Computed values

silicon ditelluride (Ibam) by r2SCAN+rVV10 → vibrational contribution to the free energy at 50 K 30 meV atom⁻¹, vibrational contribution to the free energy at 100 K 22 meV atom⁻¹, vibrational contribution to the free energy at 200 K -5 meV atom⁻¹, vibrational contribution to the free energy at 298 K -42 meV atom⁻¹, vibrational contribution to the free energy at 600 K -198 meV atom⁻¹, vibrational contribution to the free energy at 1000 K -463 meV atom⁻¹
BaSbF7 (P-1) by r²SCAN → vibrational contribution to the free energy at 50 K 50 meV atom⁻¹, vibrational contribution to the free energy at 100 K 47 meV atom⁻¹, vibrational contribution to the free energy at 200 K 31 meV atom⁻¹, vibrational contribution to the free energy at 298 K 7 meV atom⁻¹, vibrational contribution to the free energy at 600 K -107 meV atom⁻¹, vibrational contribution to the free energy at 1000 K -315 meV atom⁻¹
Cu₂CdSnSeS₃ (Cm) by r²SCAN → vibrational contribution to the free energy at 50 K 31 meV atom⁻¹, vibrational contribution to the free energy at 100 K 26 meV atom⁻¹, vibrational contribution to the free energy at 200 K 5 meV atom⁻¹, vibrational contribution to the free energy at 298 K -27 meV atom⁻¹, vibrational contribution to the free energy at 600 K -167 meV atom⁻¹, vibrational contribution to the free energy at 1000 K -412 meV atom⁻¹
β-dipotassium ditelluride (P6₃/mmc) by r2SCAN+rVV10 → vibrational contribution to the free energy at 50 K 15 meV atom⁻¹, vibrational contribution to the free energy at 100 K 5 meV atom⁻¹, vibrational contribution to the free energy at 200 K -28 meV atom⁻¹, vibrational contribution to the free energy at 298 K -74 meV atom⁻¹, vibrational contribution to the free energy at 600 K -258 meV atom⁻¹, vibrational contribution to the free energy at 1000 K -562 meV atom⁻¹
BiCuO2 (P21/m) by r2SCAN+rVV10 → vibrational contribution to the free energy at 50 K 49 meV atom⁻¹, vibrational contribution to the free energy at 100 K 46 meV atom⁻¹, vibrational contribution to the free energy at 200 K 30 meV atom⁻¹, vibrational contribution to the free energy at 298 K 6 meV atom⁻¹, vibrational contribution to the free energy at 600 K -109 meV atom⁻¹, vibrational contribution to the free energy at 1000 K -318 meV atom⁻¹
K2NiVS4 (Fddd) by r2SCAN+rVV10 → vibrational contribution to the free energy at 50 K 37 meV atom⁻¹, vibrational contribution to the free energy at 100 K 33 meV atom⁻¹, vibrational contribution to the free energy at 200 K 14 meV atom⁻¹, vibrational contribution to the free energy at 298 K -15 meV atom⁻¹, vibrational contribution to the free energy at 600 K -145 meV atom⁻¹, vibrational contribution to the free energy at 1000 K -376 meV atom⁻¹
Ga₄Cr₂O₉ (P3̄c1) by r2SCAN+U → vibrational contribution to the free energy at 50 K 74 meV atom⁻¹, vibrational contribution to the free energy at 100 K 74 meV atom⁻¹, vibrational contribution to the free energy at 200 K 68 meV atom⁻¹, vibrational contribution to the free energy at 298 K 55 meV atom⁻¹, vibrational contribution to the free energy at 600 K -17 meV atom⁻¹, vibrational contribution to the free energy at 1000 K -168 meV atom⁻¹
gallium monoselenide (P6̄m2) by r2SCAN+rVV10 → vibrational contribution to the free energy at 50 K 30 meV atom⁻¹, vibrational contribution to the free energy at 100 K 25 meV atom⁻¹, vibrational contribution to the free energy at 200 K 5 meV atom⁻¹, vibrational contribution to the free energy at 298 K -26 meV atom⁻¹, vibrational contribution to the free energy at 600 K -165 meV atom⁻¹, vibrational contribution to the free energy at 1000 K -409 meV atom⁻¹
ZrMo2O8 (C2/m) by r2SCAN+rVV10 → vibrational contribution to the free energy at 50 K 71 meV atom⁻¹, vibrational contribution to the free energy at 100 K 69 meV atom⁻¹, vibrational contribution to the free energy at 200 K 58 meV atom⁻¹, vibrational contribution to the free energy at 298 K 40 meV atom⁻¹, vibrational contribution to the free energy at 600 K -51 meV atom⁻¹, vibrational contribution to the free energy at 1000 K -226 meV atom⁻¹
CaP₄O₁₁ (P2₁/c) by r²SCAN → vibrational contribution to the free energy at 50 K 99 meV atom⁻¹, vibrational contribution to the free energy at 100 K 98 meV atom⁻¹, vibrational contribution to the free energy at 200 K 90 meV atom⁻¹, vibrational contribution to the free energy at 298 K 75 meV atom⁻¹, vibrational contribution to the free energy at 600 K 2 meV atom⁻¹, vibrational contribution to the free energy at 1000 K -145 meV atom⁻¹
ZnCrF₆ (R3̄) by r2SCAN+U → vibrational contribution to the free energy at 50 K 55 meV atom⁻¹, vibrational contribution to the free energy at 100 K 53 meV atom⁻¹, vibrational contribution to the free energy at 200 K 42 meV atom⁻¹, vibrational contribution to the free energy at 298 K 23 meV atom⁻¹, vibrational contribution to the free energy at 600 K -76 meV atom⁻¹, vibrational contribution to the free energy at 1000 K -263 meV atom⁻¹
Ba₂Mg₂As₂O (C2/m) by r²SCAN → vibrational contribution to the free energy at 50 K 34 meV atom⁻¹, vibrational contribution to the free energy at 100 K 29 meV atom⁻¹, vibrational contribution to the free energy at 200 K 9 meV atom⁻¹, vibrational contribution to the free energy at 298 K -22 meV atom⁻¹, vibrational contribution to the free energy at 600 K -158 meV atom⁻¹, vibrational contribution to the free energy at 1000 K -397 meV atom⁻¹
hafnium(IV) sulfide (R3̄m) by r2SCAN+rVV10 → vibrational contribution to the free energy at 50 K 39 meV atom⁻¹, vibrational contribution to the free energy at 100 K 35 meV atom⁻¹, vibrational contribution to the free energy at 200 K 19 meV atom⁻¹, vibrational contribution to the free energy at 298 K -7 meV atom⁻¹, vibrational contribution to the free energy at 600 K -129 meV atom⁻¹, vibrational contribution to the free energy at 1000 K -349 meV atom⁻¹
InMoO₄ (C2/c) by r2SCAN+U → vibrational contribution to the free energy at 50 K 67 meV atom⁻¹, vibrational contribution to the free energy at 100 K 66 meV atom⁻¹, vibrational contribution to the free energy at 200 K 57 meV atom⁻¹, vibrational contribution to the free energy at 298 K 41 meV atom⁻¹, vibrational contribution to the free energy at 600 K -45 meV atom⁻¹, vibrational contribution to the free energy at 1000 K -215 meV atom⁻¹
gallium orthovanadate (Cmcm) by r²SCAN → vibrational contribution to the free energy at 50 K 78 meV atom⁻¹, vibrational contribution to the free energy at 100 K 77 meV atom⁻¹, vibrational contribution to the free energy at 200 K 70 meV atom⁻¹, vibrational contribution to the free energy at 298 K 56 meV atom⁻¹, vibrational contribution to the free energy at 600 K -20 meV atom⁻¹, vibrational contribution to the free energy at 1000 K -175 meV atom⁻¹
Ba₂MgGe₂O₇ (P4̄2₁m) by r²SCAN → vibrational contribution to the free energy at 50 K 64 meV atom⁻¹, vibrational contribution to the free energy at 100 K 62 meV atom⁻¹, vibrational contribution to the free energy at 200 K 50 meV atom⁻¹, vibrational contribution to the free energy at 298 K 30 meV atom⁻¹, vibrational contribution to the free energy at 600 K -66 meV atom⁻¹, vibrational contribution to the free energy at 1000 K -250 meV atom⁻¹
AgCrTiS₄ (I2₁2₁2₁) by r²SCAN → vibrational contribution to the free energy at 50 K 40 meV atom⁻¹, vibrational contribution to the free energy at 100 K 37 meV atom⁻¹, vibrational contribution to the free energy at 200 K 21 meV atom⁻¹, vibrational contribution to the free energy at 298 K -4 meV atom⁻¹, vibrational contribution to the free energy at 600 K -123 meV atom⁻¹, vibrational contribution to the free energy at 1000 K -339 meV atom⁻¹
GaS (R-3m) by r2SCAN+rVV10 → vibrational contribution to the free energy at 50 K 41 meV atom⁻¹, vibrational contribution to the free energy at 100 K 38 meV atom⁻¹, vibrational contribution to the free energy at 200 K 23 meV atom⁻¹, vibrational contribution to the free energy at 298 K -2 meV atom⁻¹, vibrational contribution to the free energy at 600 K -119 meV atom⁻¹, vibrational contribution to the free energy at 1000 K -334 meV atom⁻¹
AlIrBr₆ (C2) by r2SCAN+rVV10 → vibrational contribution to the free energy at 50 K 28 meV atom⁻¹, vibrational contribution to the free energy at 100 K 23 meV atom⁻¹, vibrational contribution to the free energy at 200 K 2 meV atom⁻¹, vibrational contribution to the free energy at 298 K -31 meV atom⁻¹, vibrational contribution to the free energy at 600 K -175 meV atom⁻¹, vibrational contribution to the free energy at 1000 K -424 meV atom⁻¹
ScMo2O7F (P2/c) by r²SCAN → vibrational contribution to the free energy at 50 K 73 meV atom⁻¹, vibrational contribution to the free energy at 100 K 72 meV atom⁻¹, vibrational contribution to the free energy at 200 K 63 meV atom⁻¹, vibrational contribution to the free energy at 298 K 47 meV atom⁻¹, vibrational contribution to the free energy at 600 K -36 meV atom⁻¹, vibrational contribution to the free energy at 1000 K -201 meV atom⁻¹
ordered Mg₀.₂₅Zn₀.₇₅Te (I4̄2m) by r2SCAN+rVV10 → vibrational contribution to the free energy at 50 K 24 meV atom⁻¹, vibrational contribution to the free energy at 100 K 18 meV atom⁻¹, vibrational contribution to the free energy at 200 K -7 meV atom⁻¹, vibrational contribution to the free energy at 298 K -43 meV atom⁻¹, vibrational contribution to the free energy at 600 K -198 meV atom⁻¹, vibrational contribution to the free energy at 1000 K -463 meV atom⁻¹
Ra₃TiS₅ (I4/mcm) by r2SCAN+rVV10 → vibrational contribution to the free energy at 50 K 29 meV atom⁻¹, vibrational contribution to the free energy at 100 K 23 meV atom⁻¹, vibrational contribution to the free energy at 200 K -1 meV atom⁻¹, vibrational contribution to the free energy at 298 K -36 meV atom⁻¹, vibrational contribution to the free energy at 600 K -186 meV atom⁻¹, vibrational contribution to the free energy at 1000 K -443 meV atom⁻¹
SnGeS3 (P21/c) by r2SCAN+rVV10 → vibrational contribution to the free energy at 50 K 36 meV atom⁻¹, vibrational contribution to the free energy at 100 K 32 meV atom⁻¹, vibrational contribution to the free energy at 200 K 12 meV atom⁻¹, vibrational contribution to the free energy at 298 K -18 meV atom⁻¹, vibrational contribution to the free energy at 600 K -150 meV atom⁻¹, vibrational contribution to the free energy at 1000 K -384 meV atom⁻¹
(H₃O)BF₄ (P1̄) by r2SCAN+rVV10 → vibrational contribution to the free energy at 50 K 161 meV atom⁻¹, vibrational contribution to the free energy at 100 K 159 meV atom⁻¹, vibrational contribution to the free energy at 200 K 151 meV atom⁻¹, vibrational contribution to the free energy at 298 K 138 meV atom⁻¹, vibrational contribution to the free energy at 600 K 72 meV atom⁻¹, vibrational contribution to the free energy at 1000 K -60 meV atom⁻¹